With ωB97M-V//r2SCAN+rVV10, we obtain for the reaction Ga* + 3 CH3OH(g) → Ga vacancy holding 3 H + Ga(OCH3)3(g) at a top Ga atom (originally bonded to 3 O) on β-Ga₂O₃ (010), clean surface (periodic surface cell, 1.37 nm² in area) (remark: r2SCAN+rVV10 missed its lab check on which materials etch; the surface is metastable, as it has a lower form) an overall energy of reaction per atom etched of -1.90 eV.
Calculations on the aqueous cleavage of the Al-F bond of AlF2(H2O)3-F by F⁻ (3 further explicit waters, etchant at 1 mol/L, a path on which the metal first binds the new group) with ωB97M-V/SMD//B3LYP-D4 (remark: this method missed its lab check; ωB97M-V's barriers on metals are below measured ones) yield a ΔG‡(25 °C, largest rise from reactants or any earlier minimum) of 45.7 kJ mol⁻¹ and a log10 k (Eyring, per bond, k in s⁻¹, 25 °C, 1 M etchant) of 4.8.
With PBE0-D3(BJ)/SMD//B3LYP-D4, we obtain for attack of H₂O₂ on the oxidized germanium nitride surface model Ge(OH)₃-NHGe(OH)₃ in water that cleaves Ge–N and leaves O–O intact (with 3 extra explicit water molecules and 1 M etchant, via an associative route) (remark: this method missed its lab check; in ωB97M-V/SMD it lies below a neighboring minimum, so is no barrier from that side) a ΔG‡(TS1) vs. separated reactants (Ge–O formation + H transfer, 25 °C) of 42.3 kJ mol⁻¹.
Calculations on an O atom (neighbours Ga at 1.83 Å (which has 4 O), Ga at 1.97 Å (5 O), Zn at 2.00 Å (3 O); 3.5 Å from the defect) at an O vacancy holding one H (charge 0; as H on metal; the missing O was bonded to 3 Ga; nearest metals Ga at 1.8 Å, Ga at 1.9 Å, Ga at 2.8 Å, Ga at 2.9 Å and Zn at 3.4 Å) in amorphous gallium zinc oxide with an atomic Ga:Zn ratio of 5:1 with LAK on r2SCAN geometries (remark: not checked against measurements; a learned potential made the glass; the structure isn't a minimum in HSE06; this form is never the stable one in HSE06) yield a one-third of the trace of the ¹⁷O hyperfine tensor of -30.3 MHz, a ¹⁷O HFC tensor principal value of least magnitude of -24.5 MHz, an intermediate-magnitude ¹⁷O A-tensor principal component of -24.5 MHz and a largest-magnitude principal value of the ¹⁷O hyperfine tensor of -41.8 MHz.
Calculations on the initial uptake of tetrakis(dimethylamido)hafnium after the inhibitor 3-hexyne (100 Pa; a full layer wherever it stays) on clean W(110) vs. amorphous TiO₂ with 4.1 OH/nm² (precursor gas at 10 Pa) with transition-state theory on optB88-vdW//r2SCAN+rVV10 (no better than guessing on published processes) (remark: r2SCAN+rVV10 missed its lab check on sticking probabilities; first steps on ideal surfaces, not a film's selectivity; one patch of a glass that a learned potential made; this approach missed its lab check on selectivity; uptake on TiO2 is rough; uptake on W(110) is rough) yield a log10(R_W(110)/R_TiO₂) for uptake at 150 °C of -20.1, a log10(R_W(110)/R_TiO₂) for uptake at 250 °C of -18.3 and a log10(R_W(110)/R_TiO₂) for uptake at 350 °C of -17.1.
Calculations on an O atom (bonded to 2 In and 1 Ga; 3.54 Å from the defect) at interstitial H (charge +1; as a hydroxyl; nearest metals In at 2.6 Å, In at 2.7 Å, In at 2.8 Å, In at 2.9 Å and In at 3.0 Å) in amorphous In-Ga oxide (In:Ga = 3:1) with HSE06 on r2SCAN geometries (remark: such values missed their lab check; a learned potential made the glass; includes a lasting rearrangement of the glass) yield a ¹⁷O quadrupolar coupling constant C_Q of 5.55 MHz.
Calculations on the reaction CH2CO* → CH2C* + O* on Rh(111) with RPBE//rev-vdW-DF2 yield an activation barrier relative to the adsorbed reactant of 1.40 eV and an apparent activation energy relative to the gas-phase reactant of 0.59 eV.
Calculations on a surface Al atom (bonded to 3 O, and to Cl of the adsorbate; 0.4 Å above the adsorbate-free surface's top heavy atom; one of 3 alike) beside reacted NbCl5 (split into Cl4Nb (on Al and O) and Cl (on Al)) on bare α-Al2O3(0001) (coverage 0.73 per nm²) with HSE06 ΔSCF on r2SCAN+rVV10 geometries (remark: its lab check passed, but had no case like this; other products may be lower) yield an Al 2p3/2 binding energy shift relative to the substrate peak of 0.40 eV.
Calculations on MoO2Cl2 adsorbed on a full inhibitor layer of hexanethiol (bound by HexSH → C6H13* + S* + ½ H2; 2.6 per nm²), less one molecule per cell, on bare Mo(110) (1.54 nm² cell, gas at 10 Pa) with transition-state theory on r2SCAN+rVV10 (remark: not checked against measurements; the inhibitors move aside, over an unknown barrier; with estimated vibrations) yield a log₁₀ of the equilibrium fractional surface coverage of the undissociated molecule at 400 °C, reactions excluded of 0.0.
Calculations on a single Cu adatom on the Cu_0.75Mn_0.25 surface alloy on Cu(111) (alloyed in the top layer only) with r2SCAN+rVV10 (remark: not checked against measurements; the added element's arrangement is assumed) yield a minimum activation energy for surface diffusion by hopping of 0.411 eV.
With HSE06 on r2SCAN+rVV10 geometries, we obtain for wurtzite-structure AlN with an overall cation-site Y fraction of 16.7% and the dopants filling adjacent cation layers along c in turn (stress: 0, cell: Al₄₀Y₈N₄₈, polarization reversal path: lowest found without constraints, formula units switched: 48) (remark: not checked against measurements) an energy barrier for polarization reversal of 49.9 meV per formula unit.
Calculations on the intermediate in the aqueous cleavage of the In-O bond of In(OH)2(H2O)-OGa(OH)2(H2O) (a cluster model of an oxide of In, Ga, Zn or Sn, such as IGZO or ITO) by HCl (3 further explicit waters, etchant at 1 mol/L, its parts already together, a path on which the metal first binds the new group; at this point: with the bond whole and a new group other than water on the metal) with ωB97M-V/SMD//B3LYP-D4 yield a Wiberg bond index (WBI) for the In-O bond to the departing group of 0.31, an IAO-derived charge of the indium center of 1.46 e, a leaving O atom charge (IAO) of -0.86 e and a Wiberg bond order of the new In–Cl bond of 0.66.
With r2SCAN meta-GGA, we obtain for an O atom (bonded to 3 Ga and 1 Zn; 2.93 Å from the defect) at an O vacancy (charge +2; the missing O was bonded to 1 In, 1 Ga and 2 Zn; nearest metals Ga at 2.0 Å, Zn at 2.1 Å, Zn at 2.2 Å, In at 2.4 Å and Ga at 3.5 Å) in amorphous InGaZnO4 (remark: such values missed their lab check; a learned potential made the glass) a ¹⁷O quadrupolar coupling constant C_Q of 3.42 MHz and a quadrupolar asymmetry parameter ηQ of 0.67.
Calculations on the reaction O-Hf(C5H5)(NMe2)(OH)* + H2O → O-Hf(C5H5)(OH)2* + HNMe2 (co-reactant's ligand exchange; following O-H* + HfCp(NMe2)3 → O-Hf(C5H5)(NMe2)2* + HNMe2 and then O-Hf(C5H5)(NMe2)2* + H2O → O-Hf(C5H5)(NMe2)(OH)* + HNMe2; the grafted Hf is bonded to one O of the surface) on hydroxylated α-cristobalite SiO₂(101) with 4.9 single silanols per nm² (slab model with a 1.63 nm² lateral cell) with transition-state theory on HSE06-D3(BJ)//r2SCAN+rVV10 (remark: r2SCAN+rVV10 missed its lab check on barriers) yield a log10 k_ads→TS (k in s⁻¹) at 300 °C of 8.7 and a log10 k_ads→TS (k in s⁻¹) at 400 °C of 9.0.
Calculations on an interstitial cadmium atom in diamond cubic Si (Fd3̄m) (charge +1, spin 1/2, about Td symmetry, nucleus: Cd with 10 Si at 2.53 to 2.80 Å, part of the defect and with the most spin) with HSE06 hybrid DFT (remark: this charge is never the stable one; probably depends on the cell's size; the isotropic part lacks core polarization) yield a principal ¹¹¹Cd hyperfine value (smallest in size) of -3663 MHz, a principal ¹¹¹Cd hyperfine value (middle in size) of -3663 MHz and a principal ¹¹¹Cd hyperfine value (largest in size) of -3663 MHz.
Calculations on gaseous In(O2CH)2 (name: bis(formato)indium) with binary-encounter-Bethe (BEB) theory on Hartree-Fock orbitals with an ωB97M-V threshold (remark: not checked against measurements) yield an electron-impact TICS at 70 eV of 11.6 Å², an electron-impact TICS at 100 eV of 12.1 Å², an electron-impact TICS at 200 eV of 10.6 Å², an electron-impact TICS at 500 eV of 6.78 Å² and an electron-impact TICS at 1000 eV of 4.27 Å².
With transition-state theory on HSE06-D3(BJ)//r2SCAN+rVV10, we obtain for Mo(C6H6)2 adsorbed on OH- and NH-terminated β-Si₃N₄(0001) (6.0 OH/nm², 6.0 NH/nm²) (10 Pa gas pressure, 1.50 nm² cell) (remark: not checked against measurements; a structure isn't fully relaxed; the slab has a lower form) a log₁₀ of the equilibrium fractional surface coverage of the undissociated molecule at 250 °C, reactions excluded of -6.4.
With RPBE, we obtain for a single Ru adatom on bare TaC(100) (unreacted with the surface) (remark: the same calculation in r2SCAN+rVV10 missed its lab check) a binding energy relative to the free atom (positive = bound) of 4.22 eV.
With harmonic transition-state theory on rev-vdW-DF2, we obtain for bond cleavage in HCO* yielding CH* and O* on the Mo/N-terminated (001) facet of β-phase Mo₂N (remark: this method missed its lab check on barriers) a decadic logarithm of the forward rate coefficient in s⁻¹ at 200 °C of 0.9, a decadic logarithm of the forward rate coefficient in s⁻¹ at 300 °C of 3.1, a decadic logarithm of the forward rate coefficient in s⁻¹ at 400 °C of 4.6 and a log10 of the reverse reaction rate per site in s⁻¹ at unit coverages and 300 °C of -6.1.
With transition-state theory on optB88-vdW//r2SCAN+rVV10, we obtain for acetylacetone (enol) adsorbed on TiN(111) surface with a full O monolayer at bulk-continuation N sites, one in three O present as O-H (10 Pa gas pressure, 0.93 nm² cell) (remark: not checked against measurements) a log₁₀ of the equilibrium fractional surface coverage of the undissociated molecule at 250 °C, reactions excluded of -3.6.
With PBE0-D3(BJ), we obtain for the gas-phase reaction Al(N(CH3)2)2(MeCp) → Al(N(CH3)2)2 + MeCp (remark: not checked against measurements) a reaction enthalpy at 298 K of 302.3 kJ mol⁻¹ and a ΔS_rxn (298 K, 1 bar) of 204 J/(mol K).
Calculations on Ti(CH₃)Cl₂* + AlH₃Cl* -> TiH(CH₃)Cl₂* + AlH₂Cl* on γ-TiAl(110) with Al termination with harmonic transition-state theory on optB88-vdW//rev-vdW-DF2 (remark: the same calculation in rev-vdW-DF2 missed its lab check on barriers; a bond is so stretched that an adsorbate may be little more than its pieces; no saddle, as the path falls straight to the products) yield a log10(kf/s⁻¹) at 200 °C, per site at unit coverages of 11.9, a log10(kf/s⁻¹) at 300 °C, per site at unit coverages of 12.0, a log10(kf/s⁻¹) at 400 °C, per site at unit coverages of 12.1 and a log10 of the reverse reaction rate per site in s⁻¹ at unit coverages and 300 °C of 10.2.
With LDA on r2SCAN+rVV10 geometries, we obtain for Gd_Hf–V_O pair at the 180° (010) DW in polar o-phase HfO₂ (Pca2_1) (Pbca-type DW (tetragonal-mode reversal, no polar-layer shift), charge state +1, complex at (0, 0, 0) and (0.25, -0.25, -0.25) of the nonpolar parent, 3-coordinate O site, 53 Å² of DW per complex, DW migration with O crossing the cation plane) (remark: not checked against measurements) an activation energy for motion of an equal area of pristine domain wall of 0.840 eV.
Calculations on BaSnO₃ with the perovskite structure ((001) film at +1% biaxial strain, space group Fmmm, pseudocubic axes a ≤ b) with DFT-LDA (remark: not checked against measurements; its symmetry isn't settled) yield an a-axis lattice constant of 4.126 Å, a lattice constant b of 4.126 Å, a lattice parameter c of 4.058 Å, a formula unit volume Vfu of 69.09 Å3 and a mean bridging-anion bond angle between neighbouring octahedra of 175.2 °.
With ωB97X-D3(BJ), we obtain for gaseous ZnMe2(PMe3) (name: dimethyl(trimethylphosphine)zinc) a zero-point energy of 5.037 eV.
Calculations on HfO₂:Y (Pca2₁, 12.5% cation-site substitution, 3.12% of O sites vacant for charge balance) ((111) thin film under +2% epitaxial strain, equal biaxial, one Hf₂₈Y₄O₆₂ SQS supercell, single-domain, Cartesian 1 along the longest lattice vector of the polar cell, 3 along +P with fluorite as the zero of polarization) with r2SCAN meta-GGA (remark: not checked against measurements) yield a stiffness matrix element C44 of 59 GPa, a stiffness matrix element C55 of 24 GPa and a stiffness matrix element C66 of 77 GPa.
Calculations on Si- and Sn-codoped o-HfO₂ (Pca2₁), Si at 3.12% and Sn at 3.12% of the cation sublattice (fully relaxed, single Hf₃₀SiSnO₆₄ SQS) with r2SCAN meta-GGA (remark: not checked against measurements) yield a B_VRH of 180 GPa and an isotropic aggregate shear modulus, (GV + GR)/2 of 99 GPa.
With r2SCAN meta-GGA, we obtain for a Ga atom (bonded to 4 O; 2.49 Å from the defect) at interstitial H (charge -1; as a hydroxyl; nearest metals Ga at 2.5 Å, Zn at 2.7 Å, In at 2.8 Å, Ga at 3.4 Å and Zn at 3.6 Å) in amorphous oxide with a metal composition of In:Ga:Zn = 1:1:4 (remark: not checked against measurements; a learned potential made the glass; metals trap two of the electrons, and in HSE06 such forms are almost never as stable as charge +1; includes a lasting rearrangement of the glass; without the cell's charged background, about 0.2 eV higher per unit of positive charge; with the core hole its sign may differ) an initial-state gallium 1s core-electron binding energy minus its mean value in the film without defects of 0.97 eV and a ΔEB(Ga 1s, initial state) with respect to the same site in the defect-free cell of 0.89 eV.
Calculations on c-Si (Fd-3m) at a substitutional B doping level of 9.2×10²⁰ cm⁻³ (atomic fraction 1.85%) (periodic neutral impurities, r2SCAN lattice of the undoped host, spin-orbit coupling neglected) with LAK on r2SCAN geometries (remark: the same calculation in HSE06 missed its lab check) yield a computed band gap change of the undoped host at the same hole concentration in a jellium background of 0.019 eV, a hole effective mass from the plasma frequency (undoped host in jellium, same p) of 0.389 m₀ and a bare plasma frequency ωp of the pristine host at equal hole density in a uniform neutralising background of 1.80 eV.
With rev-vdW-DF2, we obtain for Ti(CH₂) on the Si-terminated C49-TiSi₂(021) surface (a < c < b) a sum of net atomic Bader charges over the adsorbate of -0.15 e, a Δφ on adsorption at 1.36 nm² per adsorbate of -0.58 eV and a highest-frequency harmonic mode of the adsorbate of 2866 cm⁻¹.
With scalar-relativistic r2SCAN, we obtain for an isolated pair of neutral Li and Cs atoms (lowest electronic state found, positive if the Cs end is positive) an electric dipole moment at an internuclear distance of 0.1 Å of 2.77 D, an electric dipole moment at an internuclear distance of 0.125 Å of 0.69 D, an electric dipole moment at an internuclear distance of 0.15 Å of 1.10 D, an electric dipole moment at an internuclear distance of 0.2 Å of 1.43 D, an electric dipole moment at an internuclear distance of 0.25 Å of 1.57 D and an electric dipole moment at an internuclear distance of 0.3 Å of 1.79 D.
Calculations on an O atom (bonded to 4 In; 3.50 Å from the defect) at interstitial H (charge +1; as a hydroxyl; nearest metals In at 2.7 Å, In at 2.7 Å, In at 2.7 Å, In at 2.8 Å and In at 2.9 Å) in non-crystalline In₂O₃ with r2SCAN meta-GGA (remark: not checked against measurements; a learned potential made the glass; without the cell's charged background, about 0.2 eV higher per unit of positive charge; with the core hole its sign may differ) yield an initial-state oxygen 1s core-electron binding energy minus its mean value in the film without defects of 0.47 eV and a ΔEB(O 1s, initial state) with respect to the same site in the defect-free cell of 0.06 eV.